Calculated properties

1. D019 Mg$_{3}$Sn: r2SCAN density of states within about 0.2 eV of the Fermi level 0.417 states/eV per atom
2. (001) B1 indium(III) nitride surface, 14.0 Å film: PBEsol (remark: doubtful) density of states within about 0.2 eV of the Fermi level 0.061 states/eV per atom
3. tungsten (W) [Im-3m]: SCAN density of states within about 0.2 eV of the Fermi level 0.403 states/eV per atom, mean Fermi velocity 9.014 10⁵ m/s
4. K, (001) film, about 8 Å thick, with Cs for the outermost K: PBE (remark: doubtful) density of states within about 0.2 eV of the Fermi level 1.159 states/eV per atom